PBEsol gives MgCd2SSe2 [P3m1] a mean atomic volume of 20.7 Å3/atom.

HISS gives the (010) surface of GdSi [Pnma] (5.8 Å film) (remark: doubtful: it includes the strain energy of another functional's geometry) a surface energy of 1.16 J/m².

r2SCAN+rVV10 gives calcium at the magnesium position (CaMg) (13-fold site) in GaMg2 [No. 189] (1/18 substitution) (remark: doubtful) a near-Fermi-level density of states (DOS, window half-width ≈ 0.4 eV) of 0.295 states/eV per atom.

r2SCAN predicts that a (100)-oriented GaGeIr2La surface [No. 129] (8.4-Å-thick slab) has a near-Fermi-level density of states (DOS, window half-width ≈ 0.2 eV) of 0.528 states/eV per atom.

PBEsol gives a (100)-oriented Ag4Mg2Sr surface [No. 139] (7.2-Å-thick slab) a surface energy of 1.03 J/m².

r2SCAN predicts that Hf5Sb2Sn [No. 15] has a near-Fermi-level density of states (DOS, window half-width ≈ 0.4 eV) of 0.655 states/eV per atom.

HSE06 gives tin at the tantalum position (SnTa) in CuO6Ta2 [No. 71] (1/8 substitution) (remark: doubtful: it includes the strain energy of another functional's geometry) a substitutional energy of 7.33 eV.

r2SCAN predicts that cadmium at the silver position (CdAg) in 2H-AgNiO2 [No. 194] (1/8 substitution) has a substitutional energy of -0.59 eV.

CHGNet 0.3.0+D3(BJ) (machine-learned potential) predicts that Al3As3InP [No. 156] has a mean atomic volume of 23.1 Å3/atom.

r2SCAN gives a neutral vacancy on the palladium sublattice (VPd) (11-fold site) in Pd5SiY [No. 123] (cell size N_atoms = 28) a maximum host-atom displacement Δr_max of 0.144 Å.

r2SCAN predicts that Cu4Ga6Y [No. 187] has a lattice parameter a of 7.039 Å and a lattice constant c of 3.965 Å.

r2SCAN gives Al3As3In3P2Sb [No. 25] a mean atomic volume of 25.6 Å3/atom.

r2SCAN predicts that a (010)-oriented AuCl4K5 surface [No. 12] (6.7-Å-thick slab) has a surface energy of 0.29 J/m².

r2SCAN predicts that LaInZnTe2Se [Pm] has a bulk modulus B of 19 GPa.

HSE06 gives antimony at the phosphorus position (SbP) in NiAs-type AlP [No. 194] (1/18 substitution) a near-Fermi-level density of states (DOS, window half-width ≈ 0.4 eV) of 0.138 states/eV per atom.

HLE16 predicts that the (110) surface of Nb2Co2GaSb [I-42d] (4.1 Å film) has a calculated bandgap energy of 0.00 eV.

HSE06 gives neutral interstitial fluorine (F_i) in AlAsGa5Sb5 [No. 6] (cell size N_atoms = 24) a calculated energy gap between occupied and unoccupied states of 0.000 eV.

PBEsol gives FeMnNi3Pt [No. 99] a ΔEf of 0.00 eV/atom.

LDA gives a sheet of Ge2Te3 [R-3m] (1 layer) a near-Fermi-level density of states (DOS, window half-width ≈ 0.2 eV) of 0.573 states/eV per atom.

HSE06 predicts that a (10-10)-oriented Al2CGa surface [No. 194] (10.6-Å-thick slab) has a calculated bandgap energy of 0.00 eV.

HSE06 predicts that LaNiRhSn2 [P4/nmm] has a calculated bandgap energy of 0.00 eV.

HSE06 predicts that a (100) film of Mn3Ga2Al2 (about 8 Å thick (on the ordered crystal's own axes), with In for the outermost Al) has a calculated bandgap energy of 0.00 eV.

HSE06 gives cadmium at the aluminum position (CdAl) (4-fold site) in Al2CaO6Si [No. 9] (1/8 substitution) a calculated largest energy gap near the Fermi level of 3.677 eV, a calculated energy gap between occupied and unoccupied states of 1.686 eV, a net spin magnetisation per cell of 1 μ_B and a largest local spin magnetic moment μ_spin of 0.704 μ_B.

r2SCAN predicts that antimony at the tellurium position (SbTe) (next to 5 Ba and 1 Ca) in Ba3CaTe4 [No. 65] (1/16 substitution) has a lattice parameter a of 9.819 Å, a unit-cell edge length b of 13.82 Å, a lattice constant c of 4.861 Å, a mean distance between the dopant and its 6 nearest neighbours of 3.475 Å and a ΔV_atom/V_atom of 0.190 %.

PBEsol gives NiRh2Ta [No. 139] a minimum optical phonon frequency ω_min at the Γ point (imaginary modes negative) of 153.5 1/cm.

PBEsol+DMFT predicts that CuLa2Pd2 [No. 71] has a largest persistent d-electron local moment in the paramagnet of 0.006 μ_B, an instantaneous d-shell moment (maximum over sites) of 0.741 μ_B and a quasiparticle mass enhancement factor m*/mb of 1.006.

vdW-DF-C09 gives Mo2ReS5Te [Cm] (remark: doubtful: it includes the strain energy of another functional's geometry) a ΔEf of -0.77 eV/atom.

r2SCAN predicts that F6RaW [No. 166] has a lattice parameter a of 7.854 Å, a lattice constant c of 7.045 Å, a density of 6.933 g/cc, an average nearest-neighbour interatomic distance of 2.066 Å and a min. internuclear distance of 1.955 Å.

PBEsol gives I substituting for Te in Pb4S2SeTe [P-1] (1 in 4) a substitutional energy of -0.14 eV.

LDA gives AlAsC2Mn4 [No. 187] a net magnetic moment μ of 0.85 μ_B/atom.

HSEsol predicts that hexagonal N3U2 has a largest local spin magnetic moment μ_spin of 1.240 μ_B.

r2SCAN+rVV10 predicts that a (110)-oriented AlCuNiZr surface [No. 216] (6.5-Å-thick slab) has a surface energy of 2.12 J/m².